Simulation summary

Q: What does r2SCAN+rVV10 give for I6Mg2Zr in P3m1?
A: The formation energy is -1.12 eV/atom.

Q: What does HSE06+D3 give for γ-copper(I) iodide in F-43m?
A: The formation energy is -0.27 eV/atom.
In experiments on it, the formation enthalpy is -67.8 kJ/mol (298.15 K).

Q: What does r2SCAN give for B2Fe3Ga3O12 in P2_1/m?
A: The formation energy is -2.03 eV/atom.

Q: What does r2SCAN give for Pb7S10Tl2 in P-3m1?
A: The formation energy is -0.53 eV/atom.